According to rev-vdW-DF2, NbWCN in Pm (ε_biax = -1.5% in the (001) plane, all other strains zero) has a density of states within about 0.2 eV of the Fermi level of 0.290 states/eV per atom.
At the MS2 level, Mn2N (manganese nitride) in Pnnm (+2% (001) biaxial strain) shows a magnetic moment of 1.62 μB per atom.
According to DFT (PBEsol), Pt4GeTe5 in R-3m (-2.4% biaxial strain in the (11-20) plane) has a density of states within about 0.2 eV of the Fermi level of 0.473 states/eV per atom, an energy relative to the unstrained cell of 13.34 meV/atom and a mean in-plane stress, positive in tension of -4.193 GPa.
According to DFT (PBEsol), intermetallic Co4PtNi3 in C2/m (-1.5% (100) biaxial strain) has a lattice constant a of 17.00 Å, a lattice constant b of 2.499 Å, a lattice constant c of 4.239 Å, a density of 11.56 g/cm³, a mean distance to the nearest neighbour of 2.438 Å and a shortest distance from Pt to its first shell of neighbours of 2.460 Å.
At the optPBE-vdW level, B7N5P2 in R3m (remark: doubtful: it includes the strain energy of another functional's geometry) shows a formation energy of -0.60 eV per atom.
According to AM05, intermetallic YRu in Pm-3m has a density of states within about 0.2 eV of the Fermi level of 0.919 states/eV per atom and a mean Fermi velocity of 5.316 10⁵ m/s.
According to DFT (PBEsol), H4FeNBr3 in P63 has a calculated band gap of 0.00 eV.
According to HSE06+D3(BJ), Nb2V2S5Se3 in P3m1 (3 GPa) has a magnetic moment of 0.18 μB per atom.
At the r2SCAN meta-GGA level, CoAu3Al4 in P-3m1 (on the lattice of CoAu3Sn4) shows a mean distance to the nearest neighbour of 2.669 Å and a mean distance from the Al site to its first shell of neighbours of 2.826 Å.
At the CHGNet 0.3.0 (machine-learned potential) level, TiCoSi (titanium cobalt silicide) in Pnma (-2% uniaxial deformation along [100]) shows a volume of 13.1 Å³ per atom.
According to HSE06 hybrid DFT, intermetallic CoRuCu10 in Pm (remark: doubtful) has a largest spin moment on one atom of 1.999 μB.
According to vdW-DF, 1T-NbS2 in P-3m1 (+2% uniaxial strain along [11-20], other dimensions held) has a density of states within about 0.2 eV of the Fermi level of 0.669 states/eV per atom and a mean Fermi velocity of 4.093 10⁵ m/s.